Crystal  Space group  Functional  Enthalpy of mixing ΔH_mix from the Imm2 end members In₃Ga₂P₂As₃ and In₃B₂P₂As₃ [meV atom⁻¹]
monoclinic In₆GaB₃P₄As₆  C2, No. 5  r2SCAN  11.46